{"formula": "spinel trisilicon tetranitride", "case": "Nb(Si) defect (6-fold site), 4.17% Nb", "xc": "PBEsol+DMFT", "largest lasting magnetic moment of any d shell in the paramagnetic regime [μ_B]": 0.887, "maximum equal-time d-shell moment [μ_B]": 1.567}
{"formula": "LaMnRuC2", "sg": "I-4m2", "xc": "PBEsol+DMFT", "largest lasting magnetic moment of any d shell in the paramagnetic regime [μ_B]": 1.242, "maximum equal-time d-shell moment [μ_B]": 2.269}
{"formula": "TlCoF6", "sg": "R-3", "case": "Zn substituting for Co, 1 in 4", "xc": "PBEsol+DMFT", "largest lasting magnetic moment of any d shell in the paramagnetic regime [μ_B]": 3.764, "maximum equal-time d-shell moment [μ_B]": 3.792}
{"formula": "CaV2O5", "sg": "Pmmn", "case": "La(Ca) defect, 1 in 4", "xc": "PBEsol+DMFT", "largest lasting magnetic moment of any d shell in the paramagnetic regime [μ_B]": 1.217, "maximum equal-time d-shell moment [μ_B]": 1.731}